Q: What does RPBE ΔSCF on r²SCAN+rVV10 geometries give for a surface Ta atom (bonded to 5 N, and to O of the adsorbate; 0.6 Å below the adsorbate-free surface's top heavy atom; one of 2 alike) beside intact adsorbed CF3COOH on distorted form of the adsorbate-free c-TaN(100) surface (coverage 0.65 per nm²) (remark: its lab check passed, but had no case like this; the thin slab distorts; the surface is metastable, as it has a lower form; the slab is probably too thin, so it may be 0.4 eV off)?
A: The EB(Ta 4f7/2) − EB(substrate Ta 4f7/2) is 0.05 eV.